{"compound": "2H-aluminum nitride", "system": "complex of substitutional Zr on the Al site and substitutional Si on the Al site, charge +1, spin 1/2, about C1 symmetry, nucleus: Al with 4 N at 1.86 to 1.95 Å, 3.27 Å from the atom with the most spin", "method": "DD-PBE0 on HSE06 geometries", "remark": "the sign means little, as η is near 1", "²⁷Al CQ [MHz]": 4.38}